Computed values

Task: estimate the DFT (PBE) result for the (110) surface plane of IrCoNiCu [#25] (t_film = 8.5 Å) (remark: doubtful).
Answer: net magnetic moment μ 0.74 Bohr magnetons per atom

Task: estimate the DFT (PBE) result for a (10-10)-oriented film of FeSe (~10 Å thick).
Answer: net magnetic moment μ 0.99 Bohr magnetons per atom

Task: estimate the LDA+U result for Cs2NaFeF6 [#225].
Answer: net magnetic moment μ 0.50 Bohr magnetons per atom

Q: What does DFT (PBEsol) give for IrCo3Ru2 [P-3m1]?
A: The net magnetic moment μ is 0.77 Bohr magnetons per atom.

Task: estimate the DFT (PBE) result for MnCo2ZnF8 [#6].
Answer: net magnetic moment μ 0.92 Bohr magnetons per atom

Task: estimate the DFT (r2SCAN) result for CaCu5-type YCo5.
Answer: net magnetic moment μ 1.29 Bohr magnetons per atom
When it is measured, the saturation moment per atom is 1.37 μB (CaCu5 type, 1.4 K).

Task: estimate the DFT (PBEsol) result for a (001)-oriented film of RhCo2 (~12 Å thick ({110} of the parent cubic lattice), outermost Co replaced by Ru).
Answer: net magnetic moment μ 0.83 Bohr magnetons per atom

Task: estimate the DFT (PBE) result for the (100) surface plane of RuCoAl [#107] (t_film = 7.1 Å).
Answer: net magnetic moment μ 0.49 Bohr magnetons per atom

Q: What does WC give for the (110) surface plane of full-Heusler Co2FeAl (t_film = 6.0 Å)?
A: The net magnetic moment μ is 1.23 Bohr magnetons per atom.

Task: estimate the DFT (PBEsol) result for the (0001) surface of corundum V2O3 [R-3c] (7.1 Å film) (remark: doubtful).
Answer: net magnetic moment μ 0.19 Bohr magnetons per atom

Task: estimate the DFT (PBE) result for the (010) surface plane of Fe3Co2Ni [#65] (t_film = 5.8 Å).
Answer: net magnetic moment μ 2.10 Bohr magnetons per atom

Task: estimate the DFT (PBEsol) result for the (110) surface plane of CrZrN2 [#123] (t_film = 4.4 Å).
Answer: net magnetic moment μ 0.62 Bohr magnetons per atom